Q: What does HSE give for O on C's site next to a vacancy of Si in 3C-SiC (F-43m) (3C polytype, charge -1, spin 1/2, about Cs symmetry, nucleus: Si with 4 C at 1.83 to 1.91 Å, 1.83 Å from the atom with the most spin, mean of 2 alike) (remark: the isotropic part lacks core polarization)?
A: The isotropic part of the ²⁹Si hyperfine tensor is 30.4 MHz and the anisotropic HF interaction constant b for ²⁹Si (defined by A∥ = a + 2b) is 0.98 MHz.